First-principles data

| compound | space group | system | theory | remark | result |
|---|---|---|---|---|---|
| zinc-blende BP | F-43m | - | PBE | - | hole effective mass mh* harmonically averaged over directions 0.281 mₑ |
| Mg2ZnO3 | I4/mmm | +1.5% biaxial strain in the (001) plane | PBE | - | hole effective mass mh* harmonically averaged over directions 0.872 mₑ |
| orthorhombic InAlPAs | Pmm2 | under biaxial strain of -1.5% in the (001) plane | WC | - | hole effective mass mh* harmonically averaged over directions 0.178 mₑ |
| Ruddlesden-Popper Sr2TiO4 | I4/mmm | -3% biaxial strain in the (001) plane | r2SCAN | - | hole effective mass mh* harmonically averaged over directions 1.394 mₑ; E_strained − E_unstrained 24.59 meV atom⁻¹; mean in-plane normal stress in the tension-positive convention -10.02 GPa |
| trigonal ScGaAlN3 | P3m1 | lattice parameters set to ScInAlN3 values | r2SCAN | - | hole effective mass mh* harmonically averaged over directions 0.677 mₑ |
| NaI | Fm-3m | at 1 GPa | LDA | - | hole effective mass mh* harmonically averaged over directions 0.673 mₑ |
| tetragonal GaAl2N3 | I4/mmm | [100] axis strained uniaxially by +2% | revTPSS | doubtful | hole effective mass mh* harmonically averaged over directions 0.697 mₑ |
| trigonal Zr2N2S | P-3m1 | under biaxial strain of +1% in the (0001) plane | mBJ | - | hole effective mass mh* harmonically averaged over directions 0.516 mₑ |